Computed values

Formula	Symmetry	Method	Result
K2SnO2	P212121	r2SCAN+rVV10	formation energy per atom -1.6 eV per atom
ZnCdSi₂As₄	I4̄	r2SCAN+rVV10	theoretical Eg^dir 1.36 eV